DFT results

## Dy5Pd2Bi [I4/mcm]
PBE results
remark: 4f moments left out
net spin moment: 0.00 μB/atom

## TlHg3O2F3 [Pc]
r2SCAN+rVV10 results
net spin moment: 0.00 μB/atom

## U3Ir4Ge4 [Immm]
PBEsol results
net spin moment: 0.00 μB/atom

## FeV2S4 [C2/m]
PBEsol results
net spin moment: 0.00 μB/atom

## Li2TlBO3 [C2/m]
r²SCAN results
net spin moment: 0.00 μB/atom

## BaZr(BO3)2 [R-3]
HSE06 results
net spin moment: 0.00 μB/atom

## Ti2W2Os2Si3 [Ima2]
PBE results
net spin moment: 0.00 μB/atom

## YFe4Co4Ni4 [I4/mmm]
r²SCAN results
net spin moment: 1.57 μB/atom

## MgBeF4 [I41/a]
r2SCAN0 results
net spin moment: 0.00 μB/atom

## Fr2BiNpO6 [Fm-3m]
r²SCAN results
net spin moment: 0.00 μB/atom

## SrTlP [P63/mmc]
r²SCAN results
net spin moment: 0.00 μB/atom

## KCu4AsS4 [P21]
PBE results
net spin moment: 0.00 μB/atom

## Pd3V2F12 [R-3]
r2SCAN+U results
net spin moment: 0.12 μB/atom

## UMn4P2 [P42/mnm]
PBE results
net spin moment: 0.00 μB/atom

## Th2CuGa6 [Fm-3m]
r²SCAN results
net spin moment: 0.00 μB/atom

## germanium dichloride (GeCl2) [Pnma]
r²SCAN results
net spin moment: 0.00 μB/atom